Computed values

The reaction O-H* + RuO4 → O-RuO3(OH)* at a full inhibitor layer of (dimethylamino)dimethyl(octyl)silane (bound by SiMe2(nOct)(NMe2) + H* → SiC10H23* + C2H7N; 2.8 per nm²), less one molecule per cell, on OH-terminated amorphous SiO2 (4.1 OH nm⁻²) (1.45 nm² cell) was studied in r2SCAN+rVV10 (remark: an unconfirmed saddle; one patch of a glass that a learned potential made; the reference layer relaxed to a lower form; the slab has a lower form), where its reacting H-O distance at the transition state, shortest of 4 equals 1.07 Å, its reacting hydrogen–oxygen distance at the transition state, longest of 4 equals 1.35 Å and its dTS(Ru–O), reacting atoms equals 2.20 Å.